Task: estimate the HSE06 result for substitutional Ti on the Hf site next to substitutional Y on the Hf site (TiHf–YHf) in monoclinic hafnium oxide (space group P2_1/c, no. 14) (charge 0, spin 1/2, about C1 symmetry, nucleus: O with 3 Hf at 2.05 to 2.13 Å, 2.72 Å from the atom with the most spin) (remark: a lower, rearranged state exists).
Answer: net p-electron spin within the atom's projector augmented-wave sphere 0.022 electrons